Calculated properties

Compound, Space group, Functional, Lattice constant a [angstrom], Unit-cell edge length b [angstrom], Unit-cell parameter c [angstrom], Theoretical density [g/cm³], Average nearest-neighbour interatomic distance [angstrom], Average distance d_avg from Se to the 3 nearest atoms [angstrom]
AgSe, "C2/m, no. 12", r2SCAN, 7.388, 3.813, 6.809, 7.048, 2.568, 2.569